DFT results

Tl$_{2}$GaAlO$_{4}$ (R3) | HSE06 | net magnetization 0.00 μB per atom
WAl$_{12}$ (Im$\bar{3}$), (100)-oriented surface | r²SCAN | surface formation energy 1.27 J m-2
NpHg$_{2}$Cd$_{2}$ (C2/m) | r²SCAN | calculated bandgap 0.00 eV
YPt2Si2 (P4/nmm) | r²SCAN | E$_{f}$ -1.17 eV atom⁻¹
LaCe (P4/nmm), (110)-oriented surface | PBE | surface formation energy 0.83 J m-2
crystal of SnS grown at anion share 0.98 and a temperature of 500 °C, with thallium doping of 10^19.95 per cm³ | VASP (PBEsol) | log10 of the p-type carrier density in 1/cm³ 19.99 | compensating charge density (log10 of the value in cm⁻³) 13.58 | dopant supersaturation -0.288 eV
Na3TaI2F6 (P-1), (001) surface | r2SCAN+rVV10 | valence band maximum below the vacuum level 6.45 eV
InSe: monolayer InSe with 2 O and 1 H added, and 1 In and 1 Se removed, structure 22c8c3 | r²SCAN | energy relative to the starting structure -3.44 eV
CaLaPd6 (P4/mmm) | BEEF-vdW | atomic volume 18.9 A^3/atom
Th$_{2}$COF$_{2}$ (P2/m) | r2SCAN+rVV10 | ρ 9.24 g cm⁻³ | E$_{compound}$ − E$_{competing}$ phases -28 meV/atom | cohesive energy per atom 7.30 eV atom⁻¹
Sr$_{2}$Rh$_{3}$Ge (R$\bar{3}$m) | r²SCAN | E$_{f}$ -0.53 eV atom⁻¹
LaPt$_{2}$Ge (Cmcm) | r²SCAN | ρ 12.06 g cm⁻³ | E$_{compound}$ − E$_{competing}$ phases 11 meV/atom | cohesive energy per atom 5.88 eV atom⁻¹ | N(E$_{F}$) 0.62 per eV per atom